DFT results

crystal & case & functional & Bader effective charge of cobalt in the ground state [e] & atoms-in-molecules (AIM) charge on Co with the core vacancy present and its charge counted [e] & ground-state local spin moment of Co [μ_B] & local spin moment of Co in the presence of the core hole [μ_B] \\
\hline
pristine cobalt (0001) substrate & surface Co atom (bonded to 9 Co, and to Br and Hf of the adsorbate; 0.1 Å above the adsorbate-free surface's top heavy atom; one of 2 alike) beside intact adsorbed HfBr4, coverage 1.19 × 10¹⁴ cm⁻² & r2SCAN on r2SCAN+rVV10 geometries & 0.07 & -0.03 & 1.84 & 0.52 \\